Simulation summary

Within LAK, Al2AsP (space group P-6m2) (1 + 1 superlattice) is found to have a volume per atom of 17 Å3/atom.
AgAlGaS3Br (space group Pm) (2 + 2 superlattice) was studied in PET-OMAD-S (machine-learned potential), where its E_f equals -0.8 eV/atom.
Within r²SCAN, tetragonal YNbO4 (space group I4_1/a) is found to have an a of 5.199 angstrom, a unit-cell parameter c of 10.98 angstrom, a theoretical density of 5.502 g/cm^3, a mean nearest-neighbor separation of 1.952 angstrom and a mean nearest-neighbour (NN) distance of niobium for a coordination number of 4 of 1.874 angstrom. Experimentally, it has a = 5.16, c = 10.89 Å (fergusonite-(Y), scheelite type) and a density of 5.7 g/cm³ (fergusonite, tetragonal, natural mineral).
Hf4InGaC2 (space group R-3m) (2 + 2 superlattice) was studied in GGA-PBEsol, where its E_f equals -0.8 eV/atom.
rock-salt ScN (space group Fm-3m) was studied in WC, where its mean density of states in a window of roughly ±0.4 eV centred on EF equals 0.041 states/eV per atom, its VRH shear modulus G equals 166.6 GPa, its VRH Young's modulus equals 396.7 GPa, its second-order elastic constant C11 equals 427.9 GPa, its second-order elastic constant C12 equals 106.5 GPa and its second-order elastic constant C44 equals 170.7 GPa.
LaPdGa2Si (space group Imm2) was studied in GGA-PBEsol, where its volume per atom equals 18 Å3/atom.
InSn (space group P4/mmm) (superlattice with 1/1 periodicity) was studied in GGA-PBEsol, where its volume per atom equals 26 Å3/atom.
ordered Hf0.5Ti0.5CoB3 (space group C2/m) (superlattice with 2/2 periodicity) was studied in HSE (remark: doubtful: it includes the strain energy of another functional's geometry), where its E_f equals -0.6 eV/atom.
Sc6AsPS4 (space group Pmmm) (superlattice with 1/1 periodicity) was studied in DFT-LDA (remark: doubtful: it includes the strain energy of another functional's geometry), where its E_f equals -2.0 eV/atom.
Within HSE06+D3(BJ), TaS2 (space group R-3m) is found to have a mean density of states in a window of roughly ±0.4 eV centred on EF of 0.380 states/eV per atom.
Within r²SCAN, ordered YCo2Si0.5Ge0.5 (space group Amm2) (superlattice with 1/1 periodicity) is found to have a mean density of states in a window of roughly ±0.4 eV centred on EF of 0.561 states/eV per atom, a spin polarisation in the vicinity of the Fermi level of -18.10 % and a largest atomic spin magnetic moment of 1.349 μB.
CoSiGe (space group P4/mbm) (superlattice with 1/1 periodicity) was studied in HSE, where its calculated Eg equals 0.0 eV.